When an O atom (bonded to 3 In; to 4 In without the defect; 3.77 Å from the defect) at an O vacancy holding one H (charge -1; as H on metal; the missing O was bonded to 3 In and 1 Ga; nearest metals In at 1.8 Å, In at 2.4 Å, Ga at 2.6 Å, In at 3.5 Å and In at 3.6 Å) in amorphous phase of In-Ga-Zn-O with 2:1:1 cation stoichiometry is calculated with r²SCAN (remark: not checked against measurements; a learned potential made the glass; it may ionize in a larger cell; metals trap two of the electrons, and in HSE06 such forms are almost never as stable as charge +1; includes a lasting rearrangement of the glass; without the cell's charged background, about 0.2 eV higher per unit of positive charge; with the core hole its sign may differ), the initial-state O 1s core-level binding energy shift relative to the O average in the defect-free film is -0.35 eV and the initial-state ΔBE(O 1s) vs. the same atom without the defect is -0.30 eV.

When ZrCp(NMe2)3 adsorbed on amorphous HfO2 with 6.7 OH per nm² (coverage 0.84 per nm², intact) is calculated with r2SCAN+rVV10 (remark: one small patch, and a learned potential made the glass; a bond of the surface opens), the substrate deformation energy E_def,sub is 1.02 eV, the deformation energy of the adsorbate is 1.47 eV, the interaction energy of the deformed adsorbate and surface is -4.13 eV and the Ec^nl contribution to E_ads is -0.67 eV.

When an O atom (bonded to 1 In, 1 Ga and 2 Zn at 1.84 to 2.32 Å) in amorphous phase of In-Ga-Zn-O with 1:1:2 cation stoichiometry (no defects, quench #6) is calculated with HSE06 on r2SCAN geometries (remark: such values missed their lab check; a learned potential made the glass), the oxygen-17 quadrupolar coupling C_Q is 1.99 MHz.

We ran r²SCAN on an In atom (bonded to 4 O and 1 H; to 4 O without the defect; 2.17 Å from the defect) at interstitial H (charge -1; as H on metal; nearest metals In at 1.8 Å, Zn at 2.0 Å, In at 2.2 Å, In at 2.7 Å and Zn at 2.8 Å) in amorphous InGaZnO4 (a-InGaZnO4) (remark: not checked against measurements; a learned potential made the glass; usually not the lowest form at this charge; without the cell's charged background, about 0.2 eV higher per unit of positive charge; with the core hole its sign may differ) and found that its initial-state In 1s core-level binding energy shift relative to the In average in the defect-free film is 0.32 eV and its initial-state ΔBE(In 1s) vs. the same atom without the defect is -0.28 eV.

We ran r2SCAN+rVV10 on Ni(CO)4 adsorbed on α-cristobalite SiO2(101) with 4.9 single silanols per nm² (coverage 0.61 per nm², intact) and found that its substrate deformation energy E_def,sub is 0.08 eV, its deformation energy of the adsorbate is 0.01 eV, its interaction energy of the deformed adsorbate and surface is -0.59 eV and its Ec^nl contribution to E_ads is -0.30 eV.

We ran LAK on r2SCAN geometries on a Zn atom (neighbours O at 1.94, 1.98 and 2.11 Å; H at 1.63 Å; nearest metal Ga at 3.00 Å; 1.63 Å from the defect) at an O vacancy holding one H (charge -1; as H on metal; the missing O was bonded to 1 In, 1 Ga and 2 Zn; nearest metals Ga at 1.5 Å, Zn at 1.9 Å, Zn at 2.6 Å, In at 2.7 Å and Ga at 3.6 Å) in amorphous phase of In-Ga-Zn-O with 1:3:2 cation stoichiometry (remark: such values missed their lab check; a learned potential made the glass; it may ionize in a larger cell; metals trap two of the electrons, and in HSE06 such forms are almost never as stable as charge +1) and found that its ⁶⁷Zn C_Q is -22.0 MHz and its asymmetry parameter η of the electric field gradient tensor is 0.29.

We ran LAK on r2SCAN geometries on an O atom (bonded to 3 In and 1 Zn; 3.95 Å from the defect) at an O vacancy holding one H (charge +1; as H on metal; the missing O was bonded to 2 In, 1 Ga and 1 Zn; nearest metals In at 2.0 Å, In at 2.2 Å, Ga at 2.3 Å, Zn at 2.9 Å and Ga at 3.3 Å) in amorphous phase of In-Ga-Zn-O with 3:1:2 cation stoichiometry (remark: such values missed their lab check; a learned potential made the glass) and found that its oxygen-17 quadrupolar coupling C_Q is 1.29 MHz.

We ran HISS on a Si dangling bond (backed by three O) with B in place of the Si near the interface of SiO2 on the polar faces of 4H-SiC (4.6 Å into the amorphous SiO2 from interface 1, the Si face, (0001), of 4H-SiC against SiO2) (remark: one site in one model; not checked against measurements) and found that its passivation reaction energy (negative if exothermic) exchanging atoms with α-rhombohedral B and Si (Fermi level at mid-gap of 4H-SiC) is -0.87 eV.

We ran optB88-vdW//rev-vdW-DF2 on loss of one N atom from adsorbed CHC(CH)N to the surface, forming CHCCH* and N*, on Si-terminated CoSi2(111) (remark: not checked against measurements; the surface itself rearranges) and found that its ΔEr (each adsorbed species calculated separately) is 1.02 eV.

We ran B2GP-PLYP-D3(BJ)//ωB97X-D3(BJ) on the gas-phase dissociative ionization e⁻ + InMe2(SiCl3) → InMe2 + SiCl3⁺ + 2 e⁻ (remark: not checked against measurements) and found that its thermodynamic threshold energy at 0 K is 10.67 eV.

When AlCl3 adsorbed on bare InP(110) (coverage 0.68 per nm², intact) is calculated with ωB97M-V//r2SCAN+rVV10 (remark: the same calculation in r2SCAN+rVV10 missed its lab check; counts from the monomer, though the vapour can be largely dimers), the E_slab+ads − E_slab − E_ads,free is -2.42 eV.

We ran DD-PBE0 on interstitial H in a non-crystalline In-Ga-Zn mixed oxide (In:Ga:Zn = 3:2:1 by moles of metal) (number of atoms: 174, sample index: 6, Fermi level: CBM, reference: ½H2) (remark: a learned potential made the glass; the activation energy is too high, to judge by measurements) and found that its sum of the lowest formation energy and the long-range migration barrier, charge +1 is 0.53 eV.

We ran CCSD(T)//ωB97X-D3(BJ) on the gas-phase dissociation Y(vinyl)Cl2 → Y(vinyl)Cl + Cl (remark: not checked against measurements) and found that its bond dissociation energy at 0 K is 5.36 eV.

When the etch step (*N)2SiF2 + MeOH(g) → (*N)SiF2(OCH3) + *NH (MeOH breaking the Si-N back bond; once the site has reacted with 1 HF; the site also has a dative bond to *NH2) on β-Si3N4(0001) with 6.0 NH2 and 6.0 NH per nm² (1.50 nm² cell) is calculated with r2SCAN+rVV10 (remark: this method missed its lab check on barriers; other bonds change too), the reverse barrier height is 2.41 eV.

When a surface W atom (bonded to 2 H and 10 W; level with the adsorbate-free surface's top heavy atom) beside reacted PH3 (split into HP (on W) and 2 × H (on W)) on bare W(110) (coverage 0.88 per nm²) is calculated with RPBE ΔSCF on r2SCAN+rVV10 geometries (remark: its lab check passed, but had no case like this; other products may be lower), the W 4f7/2 binding energy (referenced to the Fermi level, calibrated to one measured line) is 31.29 eV and the W 4f7/2 core-level shift with respect to the substrate line is -0.10 eV.

We ran r2SCAN ΔSCF on r2SCAN+rVV10 geometries on a surface F atom (bonded to Si of the adsorbate; 0.3 Å above the adsorbate-free surface's top heavy atom) beside reacted SiHCl3 (split into Cl2FHSi (with F from the slab, with no bond to the surface) and Cl (on Si)) on Si(100)-(2×1), with one F on each dimer atom (coverage 0.85 per nm²) (remark: its lab check passed, but had no case like this; other products may be lower) and found that its binding energy Eb of the fluorine 1s level with respect to the vacuum level of the surface without adsorbates (calibrated to one measured line) is 692.28 eV.